{"compound": "orthorhombic TaRh2", "space_group": "Cmmm", "system": "(010)-oriented surface, 6.0 Å thick", "method": "rev-vdW-DF2", "N(E) within ~0.2 eV of E_F [states/eV per atom]": 0.645}
{"compound": "orthorhombic ScTi3", "space_group": "Pmmn", "system": "(001)-oriented surface, 5.2 Å thick", "method": "PBEsol", "surface energy γ [J/m²]": 1.70}
{"compound": "monoclinic YInSe2S", "space_group": "Cm", "method": "HSE06+D3", "mean shortest distance from Se to any other atom [Å]": 2.668, "mean shortest distance from S to any other atom [Å]": 2.472}
{"compound": "ZnSiO3", "space_group": "Ibam", "method": "evGW0@r2SCAN", "theoretical largest spacing between adjacent energy levels near the Fermi level [eV]": 6.726, "theoretical highest occupied to lowest unoccupied eigenvalue gap [eV]": 6.726}
{"compound": "monoclinic PdTeO3", "space_group": "P21/m", "system": "two-dimensional (2D) nanosheet, 1-layer", "method": "HSE06", "ionisation energy [eV]": 5.60}
{"compound": "triclinic Ag2SbAlS4", "space_group": "P1", "method": "HISS+SOC", "remark": "doubtful: it relaxed to a cell whose proportions differ from the given one's by over 8%", "theoretical largest spacing between adjacent energy levels near the Fermi level [eV]": 2.452, "theoretical highest occupied to lowest unoccupied eigenvalue gap [eV]": 2.452}
{"compound": "α2-trititanium aluminide", "system": "(10-11)-oriented surface, 13.5 Å thick", "method": "HSE06", "surface energy γ [J/m²]": 2.30}
{"compound": "La4As2TeS", "space_group": "Imma", "method": "PET-OMAD-S (machine-learned potential)", "average volume per atom [A^3/atom]": 28.8}
{"compound": "rhombohedral IrCu3", "space_group": "R-3m", "system": "(11-20)-oriented surface, 5.2 Å thick", "method": "r²SCAN", "remark": "doubtful", "N(E) within ~0.2 eV of E_F [states/eV per atom]": 0.765}
{"compound": "monoclinic Sn3PtS4Se4", "space_group": "Pm", "system": "V_Sn (q = 0) (next to 2 S and 4 Se), 24-atom simulation cell, with respect to the elemental phases", "method": "optB88-vdW", "remark": "doubtful: it includes the strain energy of another functional's geometry", "defect formation energy [eV]": 3.50}
{"compound": "orthorhombic calcium orthostannate", "space_group": "Pbam", "system": "Rh_Ca, 1 in every 8 substituted", "method": "HSE06", "remark": "doubtful", "theoretical largest spacing between adjacent energy levels near the Fermi level [eV]": 2.894, "observed": "undoped Ca2SnO4 (Pbam): band gap = 5.05 eV"}
{"compound": "cubic TaRu2In", "space_group": "Fm-3m", "system": "(110)-oriented surface, 6.7 Å thick", "method": "PBEsol", "remark": "doubtful", "N(E) within ~0.2 eV of E_F [states/eV per atom]": 0.847}